Computed values

Task: estimate the PBE0-D3(BJ) on r2SCAN+rVV10 geometries result for the reaction Sn-O + HF → Sn-F + H-O of one molecule with one Sn-O bond in amorphous ZnSnO3 (at one 2 Å bond picked for a low transition state, with the attacked Sn bonded to 5 O, and the leaving O to 2 Sn and 1 Zn at angles of 126° and 132° to the bond) (remark: a learned potential made the glass; the molecule falls apart with no barrier; the attacked bond doesn't fully break).
Answer: calculated gap of the cell at Γ (in the product) 3.17 eV

Q: What does r2SCAN+rVV10 give for the reaction H2O(g) → O(surface) + H2(g) on Rh(111) slab, initially bare, with O surface coverage of 1.3 atoms per square nanometre (0.75 nm² supercell) (remark: this method missed its lab check; its electronic state is in doubt; r2SCAN+rVV10's magnetism here may be an artefact)?
A: The mean reaction energy (from zero up to this coverage) is 0.21 eV.

Q: What does ωB97M-V//r2SCAN+rVV10 give for the reaction Zr(CH3CN)* + 4 F* → Zr vacancy + ZrF4(CH3CN)(g) at a top Zr atom (originally bonded to 6 F; already out on the surface, 6.4 Å from its lattice site) on fluorinated (-111) surface of monoclinic ZrO₂ with 18.0 F atoms per nm² (reconstructed surface, 1.33 nm² cell) (remark: not checked against measurements; includes a rearrangement of the surface; the surface has many rebuilt forms, and lower ones may exist; the surface is metastable, as it has a lower form)?
A: The desorption energy of the etch product is 3.29 eV.

Q: What does r2SCAN+rVV10 give for EtCOOH adsorbed on bare monoclinic ZrO2(-111) (coverage 0.75 per nm², intact) (remark: at best metastable, as a reacted form is lower in r2SCAN+rVV10; a bond of the surface opens)?
A: The shortest bond from adsorbate O to surface Zr is 2.05 Å, the shortest bond from adsorbate C to surface O is 1.42 Å, the shortest hydrogen bond (O-H···O, from the adsorbate's H to the acceptor) is 1.88 Å, the largest change in C-O bond length on adsorption is 0.145 Å, the largest change in O-H bond length on adsorption is 0.019 Å and the largest change in C-C bond length on adsorption is 0.012 Å.